{"compound": "SnGeO4", "space_group": "P2/c", "method": "hybrid DFT (HSE06)", "calculated direct gap Eg^dir [eV]": 3.62, "calculated band gap with SOC [eV]": 3.62, "mass per unit volume [g cm⁻³]": 6.81, "energy relative to competing phases [meV atom⁻¹]": 38}
{"compound": "MgZn2Te3", "space_group": "Imm2", "method": "hybrid DFT (HSE06)", "calculated direct gap Eg^dir [eV]": 2.49}